DFT results

| formula | case | method | remark | result |
|---|---|---|---|---|
| F_i near the a-Al2O3/a-InGaZn4O7 interface | 0.3 Å into the amorphous Al2O3 from interface 1, bonded to 2 Al at charge +3, bonded to 1 Al + 1 Zn at charge -1 | HSE06 | one site in one model; the glass itself may hold the carrier; includes a wider rearrangement of the stack; involves a charge at which the stack's own anions bond to each other; the defect moves or rebonds away from this site; not converged with the cell's size; its depth differs with its charge; this method missed its lab check | +3/-1 trap level above the valence band edge of amorphous InGaZn4O7 0.94 eV; E_CBM(a-InGaZn4O7) − ε(+3/-1) 1.53 eV; +3/-1 trap level above the valence band edge of amorphous Al2O3 0.81 eV; E_CBM(a-Al2O3) − ε(+3/-1) 4.63 eV |
| C substituting for O near the a-HfO2/a-InGaZn4O7 interface | 6.2 Å into the amorphous InGaZn4O7 from interface 1 | HSE06 | one site in one model; one charge is only metastable; the glass itself may hold the carrier; includes a wider rearrangement of the stack; an unsure charge correction; this method missed its lab check | +6/+4 trap level above the valence band edge of amorphous InGaZn4O7 2.94 eV |